Simulation summary

With r2SCAN+rVV10, we obtain for RbPr2Te3 [P-3m1] a modulus of elasticity in shear of 21 GPa and an elastic modulus (E) of 53 GPa.

Calculations on Nb5Se2S2 [C2/m, #12] with r2SCAN+rVV10 yield a modulus of elasticity in shear of 67 GPa and an elastic modulus (E) of 173 GPa.

Calculations on GaGeS [P-3m1, #164] with r2SCAN+rVV10 yield a modulus of elasticity in shear of 27 GPa and an elastic modulus (E) of 66 GPa.

With r2SCAN+D4, we obtain for Bi2SbTe2 [C2/m, #12] a modulus of elasticity in shear of 15 GPa and an elastic modulus (E) of 38 GPa.

Calculations on Mn3Pt12In [Im-3m, #229] with DFT (r2SCAN) yield a modulus of elasticity in shear of 79 GPa and an elastic modulus (E) of 211 GPa.

Calculations on AgHC2O2 [P21/c, #14] with r2SCAN+rVV10 yield a modulus of elasticity in shear of 16 GPa and an elastic modulus (E) of 44 GPa.

Calculations on YPd3Zn2 [P63/mmc] with DFT (r2SCAN) yield a modulus of elasticity in shear of 35 GPa and an elastic modulus (E) of 96 GPa.

Calculations on Zr6FeGa2 [P-62m, #189] with DFT (r2SCAN) yield a modulus of elasticity in shear of 50 GPa and an elastic modulus (E) of 130 GPa.

With DFT (r2SCAN), we obtain for Zr2Ni3Si4 [Cmce, #64] a modulus of elasticity in shear of 105 GPa and an elastic modulus (E) of 264 GPa.

Calculations on LaRhAs [I41md] with DFT (r2SCAN) yield a modulus of elasticity in shear of 32 GPa and an elastic modulus (E) of 88 GPa.

Calculations on AlSiCN [P3m1, #156] with DFT (PBEsol) yield a modulus of elasticity in shear of 142 GPa and an elastic modulus (E) of 348 GPa.

With DFT (r2SCAN), we obtain for GaAl2P3 [Cc, #9] a modulus of elasticity in shear of 53 GPa and an elastic modulus (E) of 134 GPa.